DFT results

spinel MgIn2O4 (Fd-3m), neutral In vacancy, 28-atom cell; PBE+D3(BJ) (remark: doubtful); M_tot per cell: 3 μB
Al1 As2 Ga5 P4 (P3m1), neutral As antisite on the Ga site (As_Ga) (site 1 of 5), 36-atom simulation cell; PBE (remark: doubtful); M_tot per cell: 0.159 μB; highest spin magnetic moment among all atomic sites: 0.007 μB